{"compound": "Rb2CuAuC4", "space_group": "Pmmm", "system": "at 0.5 GPa", "method": "LDA", "remark": "doubtful: it relaxed to a cell whose proportions differ from the given one's by over 8%", "calculated E_gap [eV]": 1.42}